r²SCAN predicts that Hf3PTe3 (P21/m, monoclinic) has a unit-cell parameter a of 8.019 Å, a unit-cell edge length b of 3.914 Å and a c-axis lattice parameter of 11.13 Å.

HSE06 gives the point defect Li_Zn in KZnSb (P-6m2, hexagonal) (substituted fraction x = 1/8) (remark: doubtful: it includes the strain energy of another functional's geometry) a substitution energy E_sub of 0.32 eV.

r²SCAN gives disilicon carbide (I41/amd, tetragonal) a unit-cell parameter a of 3.312 Å, a c-axis lattice parameter of 14.33 Å, a theoretical density of 2.882 g/cm^3, a ⟨dNN⟩ of 1.942 Å and a shortest nearest-neighbor distance of 1.942 Å.

GGA-PBEsol predicts that the (100) surface of Zr4Zn2S (C2/m) (4.4 Å film) has a DOS near EF (about ±0.2 eV) of 1.141 states/eV per atom.

rev-vdW-DF2 gives the point defect Au_Ag in Pd2AgSe4 (I41/amd, tetragonal) (substituted fraction x = 1/4) a DOS near EF (about ±0.4 eV) of 0.464 states/eV per atom.

HSEsol+SOC gives the SiSn (100) surface (Pmna, orthorhombic) (4.2 Å thick hydrogen-passivated film) (remark: doubtful: this k-mesh is coarse for a metal) an electron affinity (EA) of 3.08 eV.

r²SCAN predicts that a (001)-oriented slab of PdAu2Cu2Zn2 (around 12 Å in thickness, indices relative to the ordered structure's axes, outermost Au exchanged for Ag) has an electron work function of 3.86 eV.

HSE06 gives the point defect Ti_Si in B20 nickel monosilicide (substituted fraction x = 1/16) (remark: doubtful: it includes the strain energy of another functional's geometry) a substitution energy E_sub of -0.83 eV.

MS0 predicts that MgYAu2 (P4/mmm, tetragonal) (remark: doubtful) has a DOS near EF (about ±0.2 eV) of 0.457 states/eV per atom and a mean Fermi speed of 7.356 10⁵ m/s.

GGA-PBEsol predicts that the AuInSb (11-20) surface (P3m1, trigonal) (6.1 Å thick film) has a DOS near EF (about ±0.2 eV) of 0.355 states/eV per atom.

r²SCAN gives TiV5Pt2 (P-4m2, tetragonal) a shear sound speed (polycrystalline) of 3.275 km/s and a θD^el of 451.2 K.

GGA-PBEsol predicts that the Ba2SrGe6 (100) surface (Immm, orthorhombic) (4.7 Å thick film) has an ionization potential (IP) of 3.07 eV.

GGA-PBEsol predicts that Y2CS (P63/mmc) has a B0 of 112 GPa.

HSE06 gives the point defect Ge_Sb (5-fold site) in a sheet of InSb2S4F (substituted fraction x = 1/8) a substitution energy E_sub of 0.62 eV.

GGA-PBEsol predicts that the point defect Ge_Mo⁰ in WMoGeSi3 (P4mm, tetragonal) (24-atom supercell, referenced to the pure elements) has an energy of formation of 5.22 eV.

r²SCAN predicts that the point defect Ni_Pd (site 1 of 2) in Pd4Al (P213, cubic) (3.12% Ni doping) has a unit-cell parameter a of 6.632 Å, a ⟨dNN⟩ (dopant site, 12-fold coordination) of 2.638 Å and a ΔV/V (per-atom volumes) of -0.821 %.

r²SCAN+SOC predicts that Mo substituting for Zr in Zr2Zn3In3 (Pmmm) (1 in 8) (remark: doubtful: it includes the strain energy of another functional's geometry) has a substitution energy E_sub of 2.27 eV.

r²SCAN predicts that the AgSnCrSe3 (010) surface (Cmcm, orthorhombic) (7.2 Å thick film) has a surface energy per unit area of 0.22 J m-2.

r²SCAN gives the (001) surface of YPd4Sb2 (P42/mnm) (6.5 Å film) an electron work function of 4.28 eV.

r²SCAN+rVV10 predicts that the Ti3Pt2NiGe3 (11-20) surface (P3m1, trigonal) (4.1 Å thick film) has a computed energy gap of 0.23 eV.

SevenNet-l3i5 (machine-learned potential) gives the point defect In_Cd in Cd3Zn4Se7 (R3, rhombohedral) (substituted fraction x = 1/6) a substitution energy E_sub of 0.07 eV.

HSE06 predicts that a (010)-oriented slab of barium magnesium fluoride (film thickness ~7 Å) has an electron affinity (EA) of 1.10 eV.

GGA-PBEsol predicts that the yttrium nickelate (001) surface (Pnma, orthorhombic) (5.1 Å thick film) has a surface energy per unit area of 1.29 J m-2.

HISS predicts that Mg2CdZnSe4 (I-42m, tetragonal) has a computed lowest direct bandgap of 3.067 eV.